Computed values

## orthorhombic AlAsGaP (Pmc21), at 0.5 GPa
PBEsol results
remark: doubtful
static permittivity: 12.3

## hexagonal CFKO3Sr (P-6m2), +0.75% [0001] uniaxial strain
r2SCAN results
static permittivity: 10.4

## rhombohedral Li2NbO6Ta (R3)
r2SCAN results
static permittivity: 36.9

## trigonal indium fluoride (P-3m1)
PBEsol results
static permittivity: 9.8

## rhombohedral AgBrClNa (R3m)
PBE results
static permittivity: 10.9

## wurtzite ZnSe (P63mc), +1.5% biaxial strain in the (0001) plane
PBEsol results
remark: doubtful
static permittivity: 10.3
experimental value: unstrained ZnSe (F-43m): static permittivity 9.2 (300 K)

## tetragonal zirconia (P42/nmc)
PBEsol results
static permittivity: 50.0
experimental value: static permittivity 26 (tetragonal, ceramic, 298 K, at 100 kHz)

## trigonal Al2B3GaN6 (P3m1), +1.5% shear, axes [11-20] and [1-100]
PBEsol results
static permittivity: 10.2